DFT results

r2SCAN gives Sn8RhCa4 in Pmm2, #25 a density of states at the Fermi level of 0.50 per eV per atom.

r2SCAN predicts that ZnAgLaSr in P4mm, #99 has a density of states at the Fermi level of 0.73 per eV per atom.

r2SCAN predicts that Mg11Ba in I41/amd, #141 has a density of states at the Fermi level of 0.31 per eV per atom.

r2SCAN predicts that AgCu4Sr2Ge3 in P-4m2, #115 has a density of states at the Fermi level of 0.36 per eV per atom.

r2SCAN gives AlCo2 in Cmcm, #63 a density of states at the Fermi level of 0.70 per eV per atom.

r2SCAN gives CrWZr in Imma, #74 a density of states at the Fermi level of 0.52 per eV per atom.

r2SCAN gives Ir3Co5 in C2/c, #15 a density of states at the Fermi level of 0.90 per eV per atom.

r2SCAN predicts that Ru3La2Ge in R-3m, #166 has a density of states at the Fermi level of 0.79 per eV per atom.

r2SCAN gives La2CoIn in P4/mmm a density of states at the Fermi level of 0.62 per eV per atom.

r2SCAN predicts that IrNi7 in Fm-3m, #225 has a density of states at the Fermi level of 1.27 per eV per atom.

r2SCAN predicts that Rh4NiTi5 in P4/mmm, #123 has a density of states at the Fermi level of 1.10 per eV per atom.

r2SCAN predicts that In3Ti4Zr in P4/mmm, #123 has a density of states at the Fermi level of 0.72 per eV per atom.

r2SCAN gives AuRh2Hf2 in P4/mbm, #127 a density of states at the Fermi level of 0.63 per eV per atom.

r2SCAN predicts that Sn4InMg in C2/m, #12 has a density of states at the Fermi level of 0.46 per eV per atom.

r2SCAN+rVV10 predicts that Hf4GaSe8 in R-3m, #166 has a density of states at the Fermi level of 0.31 per eV per atom.

r2SCAN gives PtCoZrSc in F-43m, #216 a density of states at the Fermi level of 0.57 per eV per atom.